DFT results

At the DFT-r2SCAN level, BaCaAg2In2 (P-3m1) shows an absorption of a small sphere in water (400 to 700 nm) of 32 μm²/μm³ and an absorption of a small sphere in water (700 to 1350 nm) of 5.9 μm²/μm³.

At the DFT-r2SCAN level, tetragonal GaRh6V (P4/mmm) shows an absorption of a small sphere in water (400 to 700 nm) of 6.9 μm²/μm³ and an absorption of a small sphere in water (700 to 1350 nm) of 2.2 μm²/μm³.

At the DFT-r2SCAN level, tetragonal CuPtTi (I4mm) shows an absorption of a small sphere in water (400 to 700 nm) of 7.8 μm²/μm³ and an absorption of a small sphere in water (700 to 1350 nm) of 4.0 μm²/μm³.

According to DFT-r2SCAN, tetragonal SnPt6Nb (P4/mmm) has an absorption of a small sphere in water (400 to 700 nm) of 8.3 μm²/μm³ and an absorption of a small sphere in water (700 to 1350 nm) of 3.0 μm²/μm³.

At the DFT-r2SCAN level, Y2ScIn3 (P4/mmm) shows an absorption of a small sphere in water (400 to 700 nm) of 15 μm²/μm³ and an absorption of a small sphere in water (700 to 1350 nm) of 4.0 μm²/μm³.

According to DFT-r2SCAN, Fe3InGe2 (P6/mmm) has an absorption of a small sphere in water (400 to 700 nm) of 14 μm²/μm³ and an absorption of a small sphere in water (700 to 1350 nm) of 4.2 μm²/μm³.

According to DFT-r2SCAN, orthorhombic Au5Pd4 (Immm) has an absorption of a small sphere in water (400 to 700 nm) of 20 μm²/μm³ and an absorption of a small sphere in water (700 to 1350 nm) of 4.8 μm²/μm³.

According to DFT-r2SCAN, tetragonal AuCuTi (I4mm) has an absorption of a small sphere in water (400 to 700 nm) of 13 μm²/μm³ and an absorption of a small sphere in water (700 to 1350 nm) of 4.2 μm²/μm³.

At the DFT-r2SCAN level, orthorhombic PtRh3Ru2 (Cmcm) shows an absorption of a small sphere in water (400 to 700 nm) of 6.6 μm²/μm³ and an absorption of a small sphere in water (700 to 1350 nm) of 1.4 μm²/μm³.

At the DFT-r2SCAN level, orthorhombic CdNiMgLa (Cmc21) shows an absorption of a small sphere in water (400 to 700 nm) of 16 μm²/μm³ and an absorption of a small sphere in water (700 to 1350 nm) of 5.7 μm²/μm³.

At the DFT-r2SCAN level, Zr2Rh5Ir (Pbam) shows an absorption of a small sphere in water (400 to 700 nm) of 11 μm²/μm³ and an absorption of a small sphere in water (700 to 1350 nm) of 3.4 μm²/μm³.

According to DFT-r2SCAN, tetragonal PtIr3Mg2Si4 (P-4m2) has an absorption of a small sphere in water (400 to 700 nm) of 17 μm²/μm³ and an absorption of a small sphere in water (700 to 1350 nm) of 5.3 μm²/μm³.

At the DFT-r2SCAN level, Nb5Ru10ZnB4 (P4/m) shows an absorption of a small sphere in water (400 to 700 nm) of 6.7 μm²/μm³ and an absorption of a small sphere in water (700 to 1350 nm) of 2.3 μm²/μm³.

At the DFT-r2SCAN level, orthorhombic SnPd2Ge (Pmc21) shows an absorption of a small sphere in water (400 to 700 nm) of 15 μm²/μm³ and an absorption of a small sphere in water (700 to 1350 nm) of 5.0 μm²/μm³.

According to DFT-r2SCAN, rock-salt ErS has an absorption of a small sphere in water (400 to 700 nm) of 71 μm²/μm³ and an absorption of a small sphere in water (700 to 1350 nm) of 1.6 μm²/μm³.

According to DFT-r2SCAN, orthorhombic Ac3LaN4 (Cmmm) has an absorption of a small sphere in water (400 to 700 nm) of 7.5 μm²/μm³ and an absorption of a small sphere in water (700 to 1350 nm) of 4.6 μm²/μm³.

According to DFT-r2SCAN, rhombohedral Ga2Au4ScY (R-3m) has an absorption of a small sphere in water (400 to 700 nm) of 24 μm²/μm³ and an absorption of a small sphere in water (700 to 1350 nm) of 3.2 μm²/μm³.

According to DFT-r2SCAN, orthorhombic RhTbGe2 (Immm) has an absorption of a small sphere in water (400 to 700 nm) of 14 μm²/μm³ and an absorption of a small sphere in water (700 to 1350 nm) of 6.6 μm²/μm³.

At the DFT-r2SCAN level, Ti4SnC2P (P-6m2) shows an absorption of a small sphere in water (400 to 700 nm) of 13 μm²/μm³ and an absorption of a small sphere in water (700 to 1350 nm) of 4.4 μm²/μm³.

At the r2SCAN+rVV10 level, rhombohedral NbPo2 (R3m) shows an absorption of a small sphere in water (400 to 700 nm) of 6.3 μm²/μm³ and an absorption of a small sphere in water (700 to 1350 nm) of 3.2 μm²/μm³.

At the DFT-r2SCAN level, tetragonal Rh3FeMg2 (P4/mmm) shows an absorption of a small sphere in water (400 to 700 nm) of 15 μm²/μm³ and an absorption of a small sphere in water (700 to 1350 nm) of 5.2 μm²/μm³.

According to DFT-r2SCAN, orthorhombic InIrLa (Pnma) has an absorption of a small sphere in water (400 to 700 nm) of 14 μm²/μm³ and an absorption of a small sphere in water (700 to 1350 nm) of 5.3 μm²/μm³.

According to DFT-r2SCAN, Au10Zn6Ga (P-31m) has an absorption of a small sphere in water (400 to 700 nm) of 17 μm²/μm³ and an absorption of a small sphere in water (700 to 1350 nm) of 2.2 μm²/μm³.

According to DFT-r2SCAN, Sc4ZnC2Sb (P-6m2) has an absorption of a small sphere in water (400 to 700 nm) of 20 μm²/μm³ and an absorption of a small sphere in water (700 to 1350 nm) of 6.4 μm²/μm³.

At the DFT-r2SCAN level, ScPdZnGa (F-43m) shows an absorption of a small sphere in water (400 to 700 nm) of 19 μm²/μm³ and an absorption of a small sphere in water (700 to 1350 nm) of 6.8 μm²/μm³.

At the DFT-r2SCAN level, Ca2LaRh (Cmcm) shows an absorption of a small sphere in water (400 to 700 nm) of 25 μm²/μm³ and an absorption of a small sphere in water (700 to 1350 nm) of 6.9 μm²/μm³.

At the DFT-r2SCAN level, hexagonal RuV3Ti2 (P63/mmc) shows an absorption of a small sphere in water (400 to 700 nm) of 11 μm²/μm³ and an absorption of a small sphere in water (700 to 1350 nm) of 2.7 μm²/μm³.

At the DFT-r2SCAN level, orthorhombic Al4Zn2Sr (Cmmm) shows an absorption of a small sphere in water (400 to 700 nm) of 9.0 μm²/μm³ and an absorption of a small sphere in water (700 to 1350 nm) of 2.9 μm²/μm³.

At the DFT-r2SCAN level, HfMoCu (P4/nmm) shows an absorption of a small sphere in water (400 to 700 nm) of 8.9 μm²/μm³ and an absorption of a small sphere in water (700 to 1350 nm) of 4.8 μm²/μm³.

At the DFT-r2SCAN level, orthorhombic AlAu2Cu3 (Cmmm) shows an absorption of a small sphere in water (400 to 700 nm) of 26 μm²/μm³ and an absorption of a small sphere in water (700 to 1350 nm) of 1.8 μm²/μm³.

According to DFT-r2SCAN, Ba4InNb3O12 (Im-3m) has an absorption of a small sphere in water (400 to 700 nm) of 1.1 μm²/μm³ and an absorption of a small sphere in water (700 to 1350 nm) of 13 μm²/μm³.

At the DFT-r2SCAN level, monoclinic PtPd3Zr4 (Pm) shows an absorption of a small sphere in water (400 to 700 nm) of 17 μm²/μm³ and an absorption of a small sphere in water (700 to 1350 nm) of 5.2 μm²/μm³.